Computed values

## CoSb2O6 (cobalt antimonate) in P-31m, #162
PBEsol results
remark: not the ground state
enthalpy of formation: -1.27 eV/atom

## Pd3Se4 in C2/m, #12
PBEsol results
enthalpy of formation: -0.32 eV/atom

## Mg2GaPN4 in Pmn21
SevenNet-l3i5 (machine-learned potential) results
enthalpy of formation: -0.83 eV/atom

## GaAl7P7As in Cm
OFR2 results
remark: doubtful: it includes the strain energy of another functional's geometry
enthalpy of formation: -0.62 eV/atom

## InAl4Sb5 in Imm2, #44
LDA results
enthalpy of formation: -0.14 eV/atom

## Ba3Pb5 in Cmcm, #63
HSE06 results
remark: doubtful: it includes the strain energy of another functional's geometry
enthalpy of formation: -0.61 eV/atom

## CoPt3Al4 in Im-3m
PET-OMat-S (machine-learned potential) results
enthalpy of formation: -0.84 eV/atom

## Pt2Fe3Si2 in C2/m
AM05 results
remark: doubtful: it includes the strain energy of another functional's geometry
enthalpy of formation: -0.40 eV/atom

## HfZr3N2 in Amm2, #38
MACE-MPA-0 (machine-learned potential) results
enthalpy of formation: -1.27 eV/atom

## AgAl in P21/m
HSE06 results
remark: doubtful: it includes the strain energy of another functional's geometry
enthalpy of formation: -0.04 eV/atom

## Mg2La3In4 in C2/m, #12
PBEsol results
enthalpy of formation: -0.47 eV/atom

## Al2Se3 (aluminum selenide) in I41md, #109
PBEsol results
enthalpy of formation: -0.80 eV/atom
experimental value: Al2Se3 (phase not stated): formation enthalpy = -135.5 kcal/mol (298 K, combustion microbomb calorimetry)

## Zr3US4Se4 in Pm
r2SCAN results
enthalpy of formation: -1.60 eV/atom

## Sc3RhNi2 in P4/mmm, #123
HSE06 results
remark: doubtful: it includes the strain energy of another functional's geometry
enthalpy of formation: -0.75 eV/atom

## TiRu5Al4 in P4/mmm, #123
PET-OMAD-S (machine-learned potential) results
enthalpy of formation: -0.67 eV/atom

## Sc2W2C3 in C2/m, #12
HSE06 results
remark: doubtful: it includes the strain energy of another functional's geometry
enthalpy of formation: -0.50 eV/atom